Calculated properties

m-HfO2, nearest-neighbor F_O–F_O pair, O site (3 × Hf, 2.04–2.14 Å), q = -2 | DFT (r2SCAN) (remark: such values missed their lab check, which had only other elements; the frozen core may make Hf's shifts 10 to 20% too large) | initial-state ΔBE(Hf 4f) vs. defect-free crystal (single atom at r = 1.9 Å from defect center): -1.15 eV | initial-state ΔBE(Hf 4f) vs. defect-free crystal (single atom at r = 2.4 Å from defect center): 0.11 eV | initial-state ΔBE(Hf 4f) vs. defect-free crystal (single atom at r = 2.5 Å from defect center): 0.19 eV | initial-state ΔBE(Hf 4f) vs. defect-free crystal (single atom at r = 2.7 Å from defect center): -0.33 eV | initial-state ΔBE(Hf 4f) vs. defect-free crystal (single atom at r = 3.7 Å from defect center): -0.70 eV | initial-state ΔBE(Hf 4f) vs. defect-free crystal (single atom at r = 3.8 Å from defect center): -1.38 eV
HfZrO4 [Pc], vacancy of O next to interstitial H, polar orthorhombic phase, Hf and Zr in alternate (001) planes, charge -1, on the O site with 2 Hf at 2.13 to 2.25 Å and 2 Zr at 2.13 to 2.26 Å | DFT (r2SCAN) (remark: such values missed their lab check, which had only other elements; the frozen core may make Hf's shifts 10 to 20% too large) | initial-state ΔBE(Hf 4f) vs. defect-free crystal (single atom at r = 2.1 Å from defect center): -0.36 eV | initial-state ΔBE(Hf 4f) vs. defect-free crystal (single atom at r = 2.6 Å from defect center): -0.66 eV